First-principles data

Compound; Space group; System; Method; Remark; Isotropic ¹⁷O hyperfine constant A_iso [MHz]; ¹⁷O anisotropic hfi parameter (A∥ − a)/2 [MHz]; Oxygen-17 quadrupole coupling constant (QCC) [MHz]; Voronoi atomic spin population ρ [electrons]
monoclinic HfO2; -; complex formed by a nitrogen interstitial defect and niobium at the hafnium position (N_i–Nb_Hf), charge +1, spin 1/2, about C1 symmetry, nucleus: O with 3 Hf at 2.05 to 2.08 Å and 1 O at 2.36 Å, 3.17 Å from the atom with the most spin; DD-PBE0 on HSE06 geometries; this charge is never the stable one; -9.91; -6.06; -1.21; 0.033
alpha-Al2O3; R-3c, no. 167; complex formed by germanium at the aluminum position and fluorine at the oxygen position (Ge_Al–F_O), charge +1, spin 1/2, about C1 symmetry, nucleus: O with 3 Al at 1.85 to 1.98 Å and 1 Ge at 2.13 Å, 2.13 Å from the atom with the most spin; PBEsol on HSE06 geometries; this charge is never the stable one; -64.5; -14.5; 2.33; 0.092